At the r²SCAN+rVV10 level, the Sb (0001)/ThO2 (111) interface (remark: this method failed a lab check: a work of adhesion's change between two substrates) shows a work of separation W_sep of 0.34 J/m² and a metal–substrate work of adhesion Wa (not exceeding 2σ_metal) of 0.34 J/m².
According to r²SCAN+rVV10, the orthorhombic LaYO3 (100)/tetragonal BiOI (001) interface has a work of separation W_sep of 0.32 J/m², a shortest interatomic distance across the interface of 3.09 angstrom and an interface dipole potential of 0.11 eV.
At the r²SCAN+rVV10 level, the hexagonal Pt2Ge (11-21)/hexagonal V2AlC (0001) interface shows a work of separation W_sep of 4.96 J/m², a shortest interatomic distance across the interface of 2.53 angstrom and a work function difference (Pt2Ge minus V2AlC) of 0.35 eV.
According to r²SCAN+rVV10, the cubic ScS (100)/cubic HfMo2 (100) interface has a work of separation W_sep of 2.86 J/m², a shortest interatomic distance across the interface of 2.44 angstrom and a work function difference (ScS minus HfMo2) of -1.00 eV.
At the r²SCAN+rVV10 level, the tetragonal SrO2 (001)/tetragonal Ba2PbO4 (001) interface shows a work of separation W_sep of 0.58 J/m², a shortest interatomic distance across the interface of 2.49 angstrom and an interface dipole potential of 0.55 eV.
At the r²SCAN+rVV10 level, the hexagonal Ru (0001)/orthorhombic Mg2PN3 (100) interface (remark: this method failed a lab check: work of separation) shows a work of separation W_sep of 1.86 J/m².
At the r²SCAN+rVV10 level, the Sn (100)/Sr-terminated SrMoO3 (001) interface shows a work of separation W_sep of 0.97 J/m², a metal–substrate work of adhesion Wa (not exceeding 2σ_metal) of 0.97 J/m² and a Young contact angle θY of 51 °.
According to r²SCAN+rVV10, Cmcm InBr(010) on P4/nmm SrTiN2(001) has a work of separation W_sep of 0.49 J/m², a shortest interatomic distance across the interface of 2.27 angstrom and an interface dipole potential of 0.91 eV.
According to r²SCAN+rVV10, the Pb (001)/W-terminated WC (0001) interface has a work of separation W_sep of 2.19 J/m², a metal–substrate work of adhesion Wa (not exceeding 2σ_metal) of 0.93 J/m², a Young contact angle θY of 0 ° and a film–substrate separation of 2.49 angstrom.
According to r²SCAN+rVV10, Pm-3m NiAl(110) on Imma BaAg2(011) has a work of separation W_sep of 1.62 J/m², a shortest interatomic distance across the interface of 2.54 angstrom and a work function difference (NiAl minus BaAg2) of 2.56 eV.
At the r²SCAN+rVV10 level, the rhombohedral Ge4As2Te7 (0001)/cubic SrF2 (111) interface shows a work of separation W_sep of 0.27 J/m², a shortest interatomic distance across the interface of 3.69 angstrom and an interface dipole potential of -0.14 eV.
At the r²SCAN+rVV10 level, the Pb (111)/B-terminated ZrB2 (0001) interface shows a work of separation W_sep of 2.28 J/m², a metal–substrate work of adhesion Wa (not exceeding 2σ_metal) of 0.93 J/m², a Young contact angle θY of 0 ° and a film–substrate separation of 2.35 angstrom.
According to r²SCAN+rVV10, Sn(100) on BeAl2O4(100) (olivine structure) (remark: this method failed a lab check: a work of adhesion's change between two substrates) has a work of separation W_sep of 0.87 J/m², a metal–substrate work of adhesion Wa (not exceeding 2σ_metal) of 0.87 J/m² and a Young contact angle θY of 62 °.
At the r²SCAN+rVV10 level, P42/mbc SeO2(100) on Cmc21 Si2N2O(010) shows a work of separation W_sep of 1.34 J/m², a shortest interatomic distance across the interface of 1.66 angstrom and an interface dipole potential of 0.52 eV.
According to r²SCAN+rVV10, the tetragonal NbP (101)/orthorhombic Ta3N5 (001) interface (remark: this method failed a lab check: work of separation) has a work of separation W_sep of 2.14 J/m².
At the r²SCAN+rVV10 level, the cubic GeTe (100)/hexagonal BeO (10-10) interface shows a work of separation W_sep of 0.54 J/m², a shortest interatomic distance across the interface of 2.67 angstrom and an interface dipole potential of -0.07 eV.